## CrRu2 [Pnma]
r2SCAN+rVV10 results
D(E) averaged from about 0.4 eV below to about 0.4 eV above EF: 0.824 states/eV per atom

## Ti6BP2 [P-62m], neutral titanium monovacancy (V_Ti) (12-fold site), cell size N_atoms = 27
r2SCAN+D3(BJ)-ATM results
D(E) averaged from about 0.4 eV below to about 0.4 eV above EF: 0.608 states/eV per atom

## La3Pt2NiIn3 [P31m], neutral platinum monovacancy (V_Pt), cell size N_atoms = 27
r²SCAN results
D(E) averaged from about 0.4 eV below to about 0.4 eV above EF: 0.681 states/eV per atom

## Cu2Cr3SbSe8 [R-3m], neutral H interstitial, 28-atom cell
PBEsol results
D(E) averaged from about 0.4 eV below to about 0.4 eV above EF: 0.282 states/eV per atom
degree of spin polarisation around EF: 31.49 %
net μ_spin per cell: 16.14 μ_B
largest atomic spin magnetic moment: 2.728 μ_B

## HfTe2 [P-3m1], neutral F interstitial, under -2.4% of biaxial strain in the (0001) plane, 27-atom cell
optB88-vdW results
D(E) averaged from about 0.4 eV below to about 0.4 eV above EF: 0.272 states/eV per atom

## BaRh2In9 [P6/mmm]
r2SCAN+SOC results
D(E) averaged from about 0.4 eV below to about 0.4 eV above EF: 0.256 states/eV per atom

## Hf3Pt2PdZnIn2 [Cm], neutral Zn interstitial, 27-atom cell
r²SCAN results
D(E) averaged from about 0.4 eV below to about 0.4 eV above EF: 0.342 states/eV per atom

## Ag7Cu [Fm-3m]
r2SCAN+D3(BJ) results
D(E) averaged from about 0.4 eV below to about 0.4 eV above EF: 0.256 states/eV per atom

## CuAl2-type FeSn2, sodium dopant on an iron site (Na_Fe), 1 out of 8
r²SCAN results
remark: not the ground state
D(E) averaged from about 0.4 eV below to about 0.4 eV above EF: 0.514 states/eV per atom
degree of spin polarisation around EF: -24.03 %
net μ_spin per cell: 16.32 μ_B
largest atomic spin magnetic moment: 2.811 μ_B

## 1T-PtTe2, silver dopant on a platinum site (Ag_Pt), 1 out of 9
HSE06 results
D(E) averaged from about 0.4 eV below to about 0.4 eV above EF: 0.312 states/eV per atom

## TaNbW6 [Cmmm], neutral Ta-on-Nb antisite, 32-atom cell
r²SCAN results
D(E) averaged from about 0.4 eV below to about 0.4 eV above EF: 0.393 states/eV per atom

## Au4In3Sb [I4/mmm], neutral gold monovacancy (V_Au) (next to 4 In and 2 Sb), cell size N_atoms = 32
r2SCAN+SOC results
remark: doubtful
D(E) averaged from about 0.4 eV below to about 0.4 eV above EF: 0.344 states/eV per atom

## YPdAl5 [P4/mmm], neutral palladium monovacancy (V_Pd), cell size N_atoms = 28
SCAN results
D(E) averaged from about 0.4 eV below to about 0.4 eV above EF: 0.310 states/eV per atom

## Sn3Ge2Si7 [Cm]
HSE12s results
remark: doubtful: the average over energy may be far from the value at the Fermi level itself, and can even change the other way
D(E) averaged from about 0.4 eV below to about 0.4 eV above EF: 0.046 states/eV per atom

## HfPtGa6 [R-3m]
HSE06 results
D(E) averaged from about 0.4 eV below to about 0.4 eV above EF: 0.247 states/eV per atom
VRH shear modulus G: 48.86 GPa
VRH Young's modulus: 125.3 GPa
elastic stiffness c11: 227.0 GPa
elastic stiffness c12: 65.51 GPa
elastic stiffness c13: 57.69 GPa

## Hf2TaNb3C6 [P-3m1], neutral tantalum-on-hafnium antisite defect (Ta_Hf), cell size N_atoms = 36
r²SCAN results
D(E) averaged from about 0.4 eV below to about 0.4 eV above EF: 0.303 states/eV per atom

## CaIn2SnTe4 [P2/m], Cd substituting for In (site 2 of 2), 1 in 8
PBEsol results
D(E) averaged from about 0.4 eV below to about 0.4 eV above EF: 0.391 states/eV per atom

## NaPt3O4 [Pm-3n], phosphorus dopant on an oxygen site (P_O), 1 out of 16
r²SCAN results
D(E) averaged from about 0.4 eV below to about 0.4 eV above EF: 0.240 states/eV per atom

## Ni5AlAs [P4/mmm]
TASK results
D(E) averaged from about 0.4 eV below to about 0.4 eV above EF: 0.326 states/eV per atom

## Mg5In [C2/m]
optB88-vdW results
remark: doubtful
D(E) averaged from about 0.4 eV below to about 0.4 eV above EF: 0.360 states/eV per atom

## Pd4Au [Immm]
PBEsol results
D(E) averaged from about 0.4 eV below to about 0.4 eV above EF: 1.532 states/eV per atom

## La2GaSb4 [P-4m2], neutral lanthanum monovacancy (V_La), cell size N_atoms = 28
r²SCAN results
D(E) averaged from about 0.4 eV below to about 0.4 eV above EF: 0.239 states/eV per atom

## YSc5S6 [C2/m], neutral Sc vacancy (site 1 of 3), 36-atom cell
r²SCAN results
D(E) averaged from about 0.4 eV below to about 0.4 eV above EF: 0.483 states/eV per atom

## Sr5Ga2Al3Sn [P-6m2], neutral aluminum-on-gallium antisite defect (Al_Ga), cell size N_atoms = 33
HSE06 results
D(E) averaged from about 0.4 eV below to about 0.4 eV above EF: 0.292 states/eV per atom